DFT results

When an O atom (bonded to 1 In, 1 Ga and 1 Zn at 1.85 to 2.08 Å) in amorphous InGaZnO4 of low density (5.53 g/cm³) (defect-free, quenched sample 4) is calculated with LAK on r2SCAN geometries (remark: such values missed their lab check; a learned potential made the glass), the quadrupole coupling C_Q of ¹⁷O is 3.41 MHz.